Mg2SnO4 (Pbam) by PBEsol+D3 (remark: doubtful: it includes the strain energy of another functional's geometry) → ΔE relative to Fd-3m -5.01 meV atom⁻¹
trigonal Ti2C (#166) by PET-OMAD-S (machine-learned potential) → ΔE relative to Fd-3m 0.84 meV atom⁻¹
inverse spinel TiMg2O4 (#74) by PET-MAD-S 1.6 (machine-learned potential) → ΔE relative to Fd-3m 21.90 meV atom⁻¹
InCu2 (#63) by GGA-PBEsol (remark: doubtful) → ΔE relative to Fd-3m 45.71 meV atom⁻¹
Al2MgO4 (#160) by r²SCAN → ΔE relative to Fd-3m 47.65 meV atom⁻¹